Simulation summary

Ru(0001)-(2×2) with 0.25 ML of O in hcp sites, surface Ru atom (bonded to O and 9 Ru, and to 2 C of the adsorbate; 0.9 Å below the adsorbate-free surface's top heavy atom) beside the adsorbed product of the step Ru(dmbd)(CO)3 → Ru(dmbd)(CO)2* + CO* (dmbd = 2,3-dimethylbutadiene), surface coverage 0.99 nm⁻² by r²SCAN ΔSCF on r²SCAN+rVV10 geometries (remark: its lab check passed, but had no case like this; the product may have lower forms) → binding energy E_b of the ruthenium 3d5/2 level with respect to the Fermi energy after calibration to one experimental line 280.25 eV, XPS chemical shift of Ru 3d5/2 from the substrate component 0.26 eV, initial-state contribution to the Ru 3d5/2 core-level shift relative to the substrate peak 0.25 eV, Ru 3d5/2 final-state shift vs. the substrate line 0.01 eV
BF3/β-Si3N4(0001) with 6.0 OH and 6.0 NH per nm², undissociated, 0.67 molecules/nm² by r²SCAN+rVV10 (remark: not checked against measurements; the surface is metastable, as it has a lower form; a bond of the surface opens) → adsorption energy (negative if bound) -0.91 eV
single Ag adatom on a pseudomorphic Ag monolayer on Pt(111) by transition-state theory on r²SCAN+rVV10 with PBEsol's prefactor (remark: not checked against measurements; the slab's magnetism may be an artefact; the added element's arrangement is assumed; only a scale, as the barrier is under 3 kT) → hop frequency per pathway in the easiest direction at 25 °C 1.5e+11 s⁻¹, hop frequency per pathway in the easiest direction at 100 °C 2.4e+11 s⁻¹, hop frequency per pathway in the easiest direction at 250 °C 3.9e+11 s⁻¹, hop frequency per pathway in the easiest direction at 400 °C 5.1e+11 s⁻¹
amorphous In-Zn oxide (In:Zn = 1:5), Zn atom (bonded to 4 O at 1.99 to 2.09 Å), defect-free, quenched sample 1 by r2SCAN (remark: such values missed their lab check; a learned potential made the glass) → C_Q(⁶⁷Zn) 28.5 MHz, electric field gradient asymmetry parameter 0.36